{"formula": "TiGe3O8", "sg": "Cmmm", "case": "temperature: 300", "xc": "Boltzmann equation in PET-MAD, on a structure that the potential relaxed and DFT didn't", "mean lattice thermal conductivity at 300 K by the Boltzmann equation in a learned potential [W/(m K)]": 25.44, "lattice thermal conductivity in its best direction at 300 K by the Boltzmann equation in a learned potential [W/(m K)]": 32.84, "lattice thermal conductivity in its worst direction at 300 K by the Boltzmann equation in a learned potential [W/(m K)]": 21.18, "ratio of the best direction's lattice thermal conductivity to the worst's at 300 K by the Boltzmann equation in a learned potential": 1.55, "mean lattice thermal conductivity with one isotope of each element at 300 K by the Boltzmann equation in a learned potential [W/(m K)]": 26.21, "mean width of the phonons, as a share of their frequency, at 300 K by the Boltzmann equation in a learned potential [%]": 1.31}
{"formula": "VMn2Co3Ge3", "sg": "Ima2", "xc": "r²SCAN", "largest atomic moment [μB]": 3.54, "magnetisation [T]": 1.16, "size of the spin polarisation at Fermi level [%]": 18, "lead of parallel spins over the best other order [meV per magnetic atom]": 63}
{"formula": "TiVO3", "sg": "R-3", "case": "gap: HSE06, wavelength: 589, thickness: 30", "xc": "r²SCAN+U with independent particles and HSE06's gap", "spread of the onset of absorption between polarisations [eV]": 0.00, "absorption coefficient at 589 nm [per μm]": 51.13, "limiting solar efficiency of a film 30 nm thick [%]": 17.0, "electronic permittivity by independent particles": 7.81}
{"formula": "V2SiO5", "sg": "P-1", "xc": "r²SCAN", "mass that the first step takes up from ice [%]": 8.6}
{"formula": "ScAsS3", "sg": "Cmc21", "xc": "rev-vdW-DF2", "volume [Å³ per atom]": 21.4}
{"formula": "Ag2HgThTi4O12", "sg": "Immm", "xc": "r²SCANh", "volume [Å³ per atom]": 11.3}
{"formula": "Co3RhSn3Ge3Te6", "sg": "R-3", "xc": "r²SCAN", "shear modulus [GPa]": 57, "Young's modulus [GPa]": 138}
{"formula": "Cs2SnGeTe4", "sg": "P21/c", "xc": "r²SCAN+rVV10", "energy of formation [eV per atom]": -0.66}